Calculated properties

Task: estimate the PBEsol result for InAsSSe2 [P3m1].
Answer: calculated minimum direct energy gap 0.512 eV

Task: estimate the PET-OMat-S (machine-learned potential) result for Ni2PdCuIn2 [P-6m2].
Answer: average volume per atom 15.4 Å³ per atom

Q: What does MACE-MPA-0 (machine-learned potential) give for Fe8Ag [I4/mmm] (remark: without LO-TO splitting)?
A: The ω_max(Γ) is 248 1/cm.

Q: What does r2SCAN give for In7N3As3Sb [Imm2]?
A: The formation enthalpy is -0.04 eV atom⁻¹.

Task: estimate the LAK result for Ni8N [Fm-3m] (remark: doubtful: it includes the strain energy of another functional's geometry).
Answer: formation enthalpy 0.14 eV atom⁻¹

Task: estimate the HSE06 result for Cs2SeS2 [Cmc2_1] (-1% [001] uniaxial strain).
Answer: CBM effective mass 0.62 m0

Q: What does PBEsol give for orthorhombic AgCNS [Pnnm] (+2% uniaxial strain along [001], other dimensions held)?
A: The calculated minimum direct energy gap is 2.156 eV.

Q: What does PBEsol give for Zr4N [Pm-3m]?
A: The VRH Poisson's ratio is 0.275, the vL (polycrystal) is 5.987 km/s, the S-wave velocity of the polycrystalline material is 3.337 km/s and the Debye temperature from elastic wave velocities is 419.3 K.

Q: What does r2SCAN give for Nb3Mo13 [Amm2] (at 5 GPa)?
A: The maximum distance from Mo to its first-shell neighbors is 2.754 Å and the volumetric strain is -1.889 %.

Task: estimate the MACE-MPA-0 (machine-learned potential) result for MgHg3S2Se2 [R3m].
Answer: average volume per atom 28.0 Å³ per atom

Q: What does mBEEF give for carbon disulfide (CS2) [P4_2/mnm] (biaxially strained by +1.5% in the (001) plane) (remark: doubtful)?
A: The harmonic average of the effective mass of holes over crystal directions is 1.381 m0.

Task: estimate the HSE06 result for InPt5Pd2 [I4/mmm].
Answer: formation enthalpy -0.29 eV atom⁻¹